## Mo1 Ta3 W2 (100) (P2/m), 5.6 Å thick film
DFT (PBEsol) results
density of states within about 0.2 eV of the Fermi level: 0.959 states/eV per atom

## ordered Ba<sub>0.5</sub>Sr<sub>0.5</sub>Ge (Pmc2<sub>1</sub>)
PBEsol+D3(BJ) results
density of states within about 0.2 eV of the Fermi level: 0.363 states/eV per atom